DFT results

mBEEF predicts that ZrIrSi (Pnma, #62) has a D(E) averaged from about 0.4 eV below to about 0.4 eV above EF of 0.502 states/eV per atom.
HSE06 hybrid DFT predicts that the (11-20) surface of Y4InSnC2 (P-6m2) (5.4 Å film) (remark: doubtful) has an E_vac − EF of 2.94 eV.
HSE06 hybrid DFT gives the neutral Se self-interstitial (Se(i)) in Cd7S5Se2 (I-4m2, #119) (28-atom supercell, elemental reference states) (remark: doubtful: it includes the strain energy of another functional's geometry) a formation enthalpy of 1.80 eV.
DD-r2SCANH predicts that SiO2 (silicon(IV) oxide) (P1, #1) has a computed widest band gap in the vicinity of the Fermi level of 11.04 eV and a computed gap between the highest occupied and lowest unoccupied levels of 11.04 eV. Measurements on SiO2 (phase not stated) find a band gap of 9.0 eV (indirect).
r2SCAN+rVV10 predicts that Au substituting for Pt in PtN2O2 (R-3m) (1 in 7) has a total spin moment per cell of 1 μ_B and a largest local spin magnetic moment μ_spin of 0.408 μ_B.
optB86b-vdW predicts that a neutral Sn vacancy (VSn) in Y3RuAl3Sn2 (P31m, #157) (27-atom simulation cell) has a D(E) averaged from about 0.4 eV below to about 0.4 eV above EF of 0.440 states/eV per atom.
HSE06 hybrid DFT predicts that the (110) surface of Sr2ZnPAs (Cmc21) (16.3 Å film) has an average nearest-neighbor distance ⟨dNN⟩ of 2.660 angstrom, an extent of the slab's atomic coordinates along the surface normal of 16.26 angstrom and a minimum distance between any two atoms of 2.354 angstrom.
HISS predicts that Zr2Co2Al(010) (Immm, #71) (15.6 Å thick layer) (remark: doubtful: it includes the strain energy of another functional's geometry) has a surface formation energy of 2.23 J m⁻².
r2SCAN meta-GGA gives Rb incorporated on the Cs sublattice (RbCs) in CsScTl2Cl6 (R3, #146) (1-in-4 replacement) a computed widest band gap in the vicinity of the Fermi level of 4.026 eV and a computed gap between the highest occupied and lowest unoccupied levels of 4.026 eV.
optB88-vdW predicts that a neutral W vacancy (site 3 of 3) in W3MoSe7Te (Pm) (24-atom cell) has a computed gap between the highest occupied and lowest unoccupied levels of 0.000 eV.
AM05 predicts that Sb incorporated on the Sn sublattice (SbSn) in La5AuSn2 (Pbam, #55) (1-in-8 replacement) (remark: doubtful: it includes the strain energy of another functional's geometry) has a substitution energy E_sub of -0.78 eV.
rVV10 predicts that ZrSnS4 (P21/m) has a computed minimum direct energy gap of 1.101 eV.
vdW-DF3-opt2 predicts that Hf2Ni4ZnGa(11-20) (P-3m1, #164) (10.1 Å thick layer) has a D(E) averaged from about 0.2 eV below to about 0.2 eV above EF of 0.648 states/eV per atom.
HISS predicts that the (110) surface of Co4ZnGa3 (P4/mmm) (6.0 Å film) has a computed bandgap energy of 0.00 eV.
rMS-RPBEl predicts that a neutral Sb antisite on the Ti site (Sb(Ti)) in TiV5Sb2 (P-4m2, #115) (32-atom supercell, elemental reference states) (remark: doubtful: it includes the strain energy of another functional's geometry) has a formation enthalpy of 2.48 eV.
DFT (PBEsol) predicts that KH4F5 (I41/a, #88) has a computed widest band gap in the vicinity of the Fermi level of 7.537 eV and a computed gap between the highest occupied and lowest unoccupied levels of 7.537 eV.
DFT (PBEsol) predicts that B incorporated on the N sublattice (BN) (next to 4 Cr, 1 Ti and 1 Zr) in CrTiZrN3 (I4mm, #107) (1-in-15 replacement) has a unit cell dimension a of 3.073 angstrom, a c-axis lattice parameter of 12.88 angstrom, an average distance from the impurity site to the 6 nearest atoms of 2.126 angstrom and a relative change in volume per atom of 0.620 %.
PET-OMAD-S (machine-learned potential) predicts that Pd2Al(001) (Pnma, #62) (7.8 Å thick layer) has a surface formation energy of 1.83 J m⁻².
HSE06 hybrid DFT gives La2ZnIn(110) (P4/mmm, #123) (10.6 Å thick layer) (remark: doubtful: the cells may differ in a second way, such as a distortion that only some of them made, so their differences needn't come from the stated change) a D(E) averaged from about 0.2 eV below to about 0.2 eV above EF of 0.644 states/eV per atom.
DD-r2SCANH predicts that Cu2SnCl6 (R3, #146) has a computed gap between the highest occupied and lowest unoccupied levels of 2.837 eV.
SevenNet-l3i5 (machine-learned potential) gives MoAlN2 (P3m1, #156) a formation energy per atom of -0.64 eV atom⁻¹.
optB88-vdW gives a sheet of VSe2 (vanadium(IV) selenide) (P-6m2, #187) (2 layers thick) a total magnetic moment per atom of 0.29 μ_B/atom.
PET-OMat-S (machine-learned potential) predicts that KNaPdS2 (Cmc21) has an average volume per atom of 23.0 Å^3/atom.
SevenNet-l3i5 (machine-learned potential) gives MgNi6In5(100) (C2/m, #12) (6.5 Å thick layer) a surface formation energy of 0.81 J m⁻².